Computed values

1. Mn2Al2Ge in #164: r2SCAN net magnetization 1.03 μ_B/atom
2. Zr2TaSi6 in #21: vdW-DF2 density of states within about 0.2 eV of the Fermi energy 0.318 states/eV per atom
3. InGa2P2Bi in Cm: LDA (remark: doubtful: it includes the strain energy of another functional's geometry) formation energy -0.16 eV atom⁻¹
4. MgSe2 in C2/m: LDA atomic volume 23.4 Å^3/atom
5. TiMoRu in P4/nmm: SevenNet-l3i5 (machine-learned potential) formation energy -0.28 eV atom⁻¹
6. Ba2ZrMnO6 in Fm-3m: PBEsol+SOC (remark: not the ground state) net magnetization 0.30 μ_B/atom
7. CdHgZn2Se4 in #111: PBEsol+D3(BJ) (remark: doubtful: the gap is so narrow that the bands may be inverted) average electron effective mass 0.03 m0
8. FeNi3Al4 in P4/mmm, -2.4% biaxial strain in the (100) plane: r2SCAN atomic volume 11.5 Å^3/atom
9. BaMg2Pt in R3m: HSE06 density of states within about 0.2 eV of the Fermi energy 0.533 states/eV per atom, average Fermi velocity 5.296 10⁵ m/s
10. Al2In2PAsSb2 in #42, under uniaxial strain of +2% in the [100] direction, other dimensions fixed: HSEsol computed band-gap energy 0.97 eV
11. BaPbGa2Al2Se8 in #89: RS-DDH computed band-gap energy 2.94 eV
12. Ag4OBrI in #107, using the Na4OBrI cell parameters: HSE06 average distance from each atom to its closest neighbor 2.490 Å, mean first-shell distance at the Ag site 2.336 Å
13. Ga3AlP2Sb2 in P3m1: PET-MAD-S 1.6 (machine-learned potential) lowest optical-branch frequency at the BZ center (negative for an imaginary mode) 41.68 cm^-1
14. In2Al2NP3 in #25, uniaxially strained by -1.5% along [010]: HISS computed Eg^dir 1.307 eV, strain energy Es 2.143 meV atom⁻¹, uniaxial stress (tension positive) -2.351 GPa
15. BiSe2S3F in #1: HSE06+D3(BJ) (remark: doubtful) reciprocal of the direction-averaged inverse hole effective mass 0.335 m0
16. Ru2NiPtO8 in #71: PET-OMat-S (machine-learned potential) bulk modulus B 204 GPa